Simulation summary

We ran hybrid DFT (HSE06) on TiAl3-type TaPd₃ and found that its B_0 is 232 GPa.
When B3 beryllium selenide (under biaxial strain of -3% in the (111) plane) is calculated with GFN1-xTB (tight binding), the elastic strain energy is 23.31 meV atom⁻¹ and the average in-plane stress (tensile positive) is -7.771 GPa.
When Hf₄GaC₃ (P6₃/mmc) is calculated with DFT-PBEsol, the volume per atom is 14 Å^3/atom.
We ran DFT (r2SCAN) on ScAu6Bi (P4/mmm) and found that its ρ is 15.24 g/cm³, its average nearest-neighbor distance ⟨d_NN⟩ is 2.905 Å, its a is 6.351 Å, its lattice parameter c is 3.879 Å and its Au-site bond length averaged over the 12 nearest neighbours is 3.039 Å.
We ran revTPSS on AuCuIn2O2Se2 (P-4m2) (on the lattice of AuCuBi2O2Se2) and found that its computed band-gap energy is 0.0 eV.
We ran MACE-MPA-0 (machine-learned potential) on V₄CrIr₅ (P4/mmm) (remark: without LO-TO splitting) and found that its top zone-centre optical mode is 266 cm⁻¹.
We ran HSEsol on SrRuFeP₂ (I4̄m2) and found that its D(E) averaged from about 0.2 eV below to about 0.2 eV above E_F is 0.271 states/eV per atom.
We ran MN12-SX on ScAgV₂O₇ (C2) (uniaxial strain ε = -2.4% along [100]) and found that its computed band-gap energy is 3.4 eV.
We ran DFT-PBEsol on SrCa₂Sn₄ (Immm) and found that its computed band-gap energy is 0.0 eV.
When Ta₂Co₉Ni (P4/mmm) is calculated with HISS (remark: doubtful: the cell isn't fully relaxed), the computed band-gap energy is 0.0 eV.
We ran DFT (r2SCAN) on GdAsSO2 (Cm) (remark: doubtful: it includes the strain energy of another functional's geometry) and found that its enthalpy of formation is -2.0 eV per atom.
When C₄H₁₂I₄N₂ (P1̄) is calculated with HSE06+D3, the longest C bond length in the first coordination shell is 1.091 Å.